First-principles data

Formula & System & Method & Remark & Result \\
\hline
gas-phase reaction RuBr3 + SiH4 → RuHBr2 + SiH3Br & - & PBE0-D3(BJ) & not checked against measurements & enthalpy of reaction at 298 K -37.0 kJ mol⁻¹; ΔS of reaction at T = 298 K and p = 1 bar 16 J/(mol K) \\
gas-phase reaction Al(EtCp)Cl2 → AlCl2 + EtCp & - & ωB97M(2)//PBE0-D3(BJ) & not checked against measurements & enthalpy of reaction at 298 K 340.7 kJ mol⁻¹ \\
gas-phase reaction In(OEt)3 + NH3 → In(NH2)(OEt)2 + EtOH & - & PBE0-D3(BJ) & not checked against measurements & enthalpy of reaction at 298 K 14.8 kJ mol⁻¹; ΔS of reaction at T = 298 K and p = 1 bar 23 J/(mol K) \\
the gas-phase reaction Ge2H6 + H2O → GeH2(GeH3)(OH) + H2 & - & ωB97M-V//PBE0-D3(BJ) & not checked against measurements & enthalpy of reaction at 298 K 1.3 kJ mol⁻¹; reaction Gibbs free energy at 298 K and 1 bar 3 kJ mol⁻¹; reaction Gibbs free energy at 500 K and 1 bar 4 kJ mol⁻¹; reaction Gibbs free energy at 700 K and 1 bar 4 kJ mol⁻¹ \\
gas-phase addition of SiH$_{4}$ to MoO$_{2}$F$_{2}$ to form MoO(SiH$_{3}$)(OH)F$_{2}$ & - & CCSD(T)//ωB97X-D3(BJ) & not checked against measurements & ΔH$_{rxn}$ at 298 K 56.7 kJ mol⁻¹ \\
the gas-phase reaction SiBr2I2 → SiBrI2 + Br & - & CCSD(T)//PBE0-D3(BJ) & not checked against measurements & enthalpy of reaction at 298 K 352.6 kJ mol⁻¹ \\
gas-phase reaction CH3CH(CH3)CHC(CH3)CH3 → CH3C(CH3)CC(CH3)CH3 + H2 & - & PBE0-D3(BJ) & not checked against measurements & enthalpy of reaction at 298 K 164.3 kJ mol⁻¹; molar reaction entropy at 298 K, 1 bar 120 J/(mol K) \\
gas-phase reaction Al(CH2CHCH2)(CH3)2 → Al(CH3) + CH3CH2CHCH2 & - & r2SCAN-D4//PBE0-D3(BJ) & not checked against measurements & enthalpy of reaction at 298 K 192.9 kJ mol⁻¹ \\
gas-phase reaction Al(EtCp)(CH3)2 → Al(CH3)3 + cyclo[C(CH2)CHCHCHCH] & - & optB88-vdW//PBE0-D3(BJ) & not checked against measurements & enthalpy of reaction at 298 K 131.5 kJ mol⁻¹ \\
the gas-phase abstraction Al(CH3)3 + H → Al(CH2)(CH3)2 + H2 & - & PBE0-D3(BJ)//ωB97X-D3(BJ) & - & ΔH$_{rxn}$ at 298 K -16.0 kJ mol⁻¹ \\
gas-phase reaction BiH2(OEt) → BiH2(OH) + C2H4 & - & ωB97M(2)//PBE0-D3(BJ) & not checked against measurements & enthalpy of reaction at 298 K 65.1 kJ mol⁻¹ \\
gas-phase reaction CoBr2 + NH3 → CoBr(NH2) + HBr & - & CCSD(T)//PBE0-D3(BJ) & not checked against measurements; a large T1 diagnostic & enthalpy of reaction at 298 K 111.4 kJ mol⁻¹ \\
gas-phase reaction Al(CH3)2Cp → Al(CH3)Cp + CH3 & - & ωB97M-V//PBE0-D3(BJ) & not checked against measurements & enthalpy of reaction at 298 K 333.5 kJ mol⁻¹ \\
homogeneous gas reaction in which PtCl2(CO)2 and SiH(CH3)3 swap ligands to yield PtHCl(CO)2 and SiCl(CH3)3 & - & PW6B95-D3(BJ)//ωB97X-D3(BJ) & not checked against measurements & ΔH$_{rxn}$ at 298 K -88.6 kJ mol⁻¹ \\
gas-phase reaction MoH2Cp2 + Si(OH)2(OSiH3)2 → MoH(OSi(OH)(OSiH3)2)Cp2 + H2 & second reactant: a molecular model of a geminal silanol; surface modeled: silica & r2SCAN-D4//ωB97X-D3(BJ) & not checked against measurements & ΔH$_{rxn}$ at 298 K -19.6 kJ mol⁻¹ \\
gas-phase reaction cyclo[CH2CH2CH2CH2CHCH] → cyclo[CH2CH2CH2CHCHCH] + H & - & optB88-vdW//PBE0-D3(BJ) & not checked against measurements & enthalpy of reaction at 298 K 335.2 kJ mol⁻¹ \\
gas-phase reaction Al(CH3CH(CH2)CH3)F2 → Al(CH3)F2 + CH3CHCH2 & - & optB88-vdW//PBE0-D3(BJ) & the same calculation in ωB97M-V missed its lab check & enthalpy of reaction at 298 K 71.3 kJ mol⁻¹ \\
the gas-phase reaction Ga(acac) + H2O → Ga(OH) + Hacac & acac: acetylacetonato & PBE0-D3(BJ) & not checked against measurements & enthalpy of reaction at 298 K 51.3 kJ mol⁻¹; ΔS of reaction at T = 298 K and p = 1 bar 28 J/(mol K) \\
gas-phase ligand-exchange reaction MoCl$_{4}$ + SiH$_{2}$I$_{2}$ → MoCl$_{3}$I + SiH$_{2}$ClI & - & ωB97M-V//ωB97X-D3(BJ) & not checked against measurements & ΔH$_{rxn}$ at 298 K -19.6 kJ mol⁻¹; reaction free energy ΔG at 100 °C and 1 bar -24.7 kJ mol⁻¹; reaction free energy ΔG at 200 °C and 1 bar -26.0 kJ mol⁻¹; reaction free energy ΔG at 300 °C and 1 bar -27.3 kJ mol⁻¹; reaction free energy ΔG at 400 °C and 1 bar -28.5 kJ mol⁻¹ \\
gas-phase reaction CH3CH2SH + Si(O)(OSiH3)3 → CH3CHSH + Si(OH)(OSiH3)3 & second reactant: a molecular model of a non-bridging oxygen, which is an Si-O radical; surface modeled: silica & r2SCAN-D4//ωB97X-D3(BJ) & not checked against measurements & ΔH$_{rxn}$ at 298 K -122.7 kJ mol⁻¹ \\
the gas-phase reaction IrF6 + SiH4 → IrHF5 + SiH3F & - & PBE0-D3(BJ) & not checked against measurements & enthalpy of reaction at 298 K -124.4 kJ mol⁻¹; ΔS of reaction at T = 298 K and p = 1 bar 43 J/(mol K) \\
WCl$_{5}$ + SiCl$_{2}$ → W(SiCl$_{3}$)Cl$_{4}$ (insertion, gas phase) & - & PW6B95-D3(BJ)//ωB97X-D3(BJ) & the same calculation in ωB97M-V missed its lab check on transition metals' reaction enthalpies; strong spin-orbit coupling is left out & ΔH$_{rxn}$ at 298 K -159.0 kJ mol⁻¹ \\
gas-phase reaction Hf(N(CH3)2)3Cp → HfH(N(CH3)2)2Cp + CH3NCH2 & - & RPBE//PBE0-D3(BJ) & not checked against measurements & enthalpy of reaction at 298 K 129.0 kJ mol⁻¹ \\
gas-phase reaction SiCl(CH3)3 + Si(OH)3(Si(OH)3) → Si(CH3)3(Si(OH)3) + SiCl(OH)3 & second reactant: a molecular model of an oxygen vacancy, which is an Si-Si bond; surface modeled: silica & PW6B95-D3(BJ)//ωB97X-D3(BJ) & not checked against measurements & ΔH$_{rxn}$ at 298 K 9.3 kJ mol⁻¹ \\